Computed values

DFT (r2SCAN) run on monoclinic Cu2MgSe2 (P2_1) finished: electron band mass = 0.21 m_0
DFT (r2SCAN) run on orthorhombic BaRhPt (Imma) finished: bare conduction-electron plasma energy Ep = 3.97 eV, lowest bare plasma energy over all polarisations = 3.82 eV, −Re(ε)/Im(ε) at a wavelength of 633 nm = 0.25, solar absorptance αs (opaque) = 43 %, light transmittance τv of a 10 nm layer = 28 %, width of the photon-energy range with hyperbolic dispersion = 0.00 eV
DFT (r2SCAN) run on monoclinic Zr2ZnSi2 (C2/m) finished: interband imaginary permittivity ε″ at 0.5 eV = 67, interband imaginary permittivity ε″ at 0.75 eV = 47, interband imaginary permittivity ε″ at 1 eV = 36, interband imaginary permittivity ε″ at 1.25 eV = 30, interband imaginary permittivity ε″ at 1.5 eV = 24, interband imaginary permittivity ε″ at 2 eV = 20
r²SCAN+rVV10 shifted to the HSE06 gap run on K3La2AcSe6 (C2/m) finished: refractive index in the long-wavelength limit = 2.22, ε_inf = 4.93, n(589 nm) = 2.35, long-wavelength refractive-index anisotropy = 0.121, 589 nm birefringence = 0.157, Abbe number = 12
r²SCAN+rVV10 run on monoclinic Sr2Pd3Bi2 (C2/m) finished: elastic stiffness C44 = 21.4 GPa, elastic stiffness C55 = 16.1 GPa, elastic stiffness C66 = 16.7 GPa, elastic stiffness C15 = 1.1 GPa, elastic stiffness C25 = -7.4 GPa, elastic stiffness C35 = -0.5 GPa
DFT (r2SCAN) run on HfMnFe4 (F-43m) (remark: metallic, and in good metals electrons carry most of the heat) finished: Pugh's ductility index (B/G) = 1.73, speed of sound (longitudinal) = 5.04 km s⁻¹, transverse acoustic velocity = 2.88 km s⁻¹, mean sound speed = 3.20 km s⁻¹, Debye temperature = 401 K, lower limit of lattice thermal conductivity = 1.1 W/(m·K)
r²SCAN+rVV10 run on monoclinic Ag4SbSe4 (C2/m) finished: reflectance (λ = 450 nm) = 43 %, reflectance (λ = 550 nm) = 41 %, reflectance (λ = 633 nm) = 38 %, reflectance (λ = 650 nm) = 37 %
DFT (r2SCAN) run on Chevrel-phase Mo3Se4 finished: reflectance dip wavelength = 480 nm, reflectance at the dip = 35 %
DFT (r2SCAN) run on tetragonal ZrCuGeAs (P4/nmm) finished: bare plasma frequency ωpl = 3.17 eV, RMS Fermi velocity = 7.25 ×10⁵ m/s, ρ·λ = 37.4 ×10⁻¹⁶ Ω m², ħω_p,min = 1.79 eV, maximum Drude plasma frequency = 3.67 eV, resistivity–mean free path product along the best axis = 29.3 ×10⁻¹⁶ Ω m²
r²SCAN+U run on Cu2As2O7 (C2/m) finished: formation energy relative to the convex hull = 55 meV per atom, crystal density = 5.02 g/cm3; vs experiment: Cu2As2O7 (monoclinic): density = 4.67 g/cm³
DFT (r2SCAN) run on trigonal ScZrCu2Sn2 (P3m1) finished: CIELAB lightness L* = 76, a* (CIELAB colour) = 1, CIELAB yellow-blue coordinate b* = 3, CIELAB chroma C* = 4
DFT (r2SCAN) run on rhombohedral Ti3V3Sb2 (R32) finished: magnitude of e²qQ/h at the V site = 1.61 MHz, position of the highest-frequency peak in the vanadium NQR spectrum = 0.341 MHz, Vzz at the Sb nucleus = 0.53 ×10²¹ V/m², Sb-site field-gradient asymmetry parameter = 0.85, magnitude of e²qQ/h at the Sb site = 6.95 MHz, position of the highest-frequency peak in the antimony NQR spectrum = 1.88 MHz